Computed values

CaLu3Se4 [Cmmm]
functional: PBEsol
near-Fermi-level density of states (DOS, window half-width ≈ 0.2 eV): 0.412 states/eV per atom
modulus of rigidity (Hill average): 41.54 GPa
Hill-averaged Young's modulus: 106.6 GPa
Poisson's ratio νH in the Hill approximation: 0.283
longitudinal wave velocity of the polycrystalline aggregate: 4.072 km s⁻¹
isotropic aggregate VS: 2.239 km s⁻¹